Ir self-diffusion along the coincidence interface of Ir(111) with bcc Ta(110), 6:5 coincidence cell, rotation angle 19.5°, Ta strained by 0.8% and -1.3% / RPBE (remark: the same calculation in r2SCAN missed its lab check; an idealized interface; metastable, as the host can rebuild around the defect; the defect probably lies lower away from the interface) / formation energy of the Ir self-interstitial: 2.68 eV